DFT results

* Tm2Mo2O7 (P1): r2SCAN+U r²SCAN+U fraction of the positive part of CTE(300 K) compensated by modes with γi < 0 36 %, αV/3 (r2SCAN+U, full QHA, 300 K) 3.1 ×10⁻⁶ K⁻¹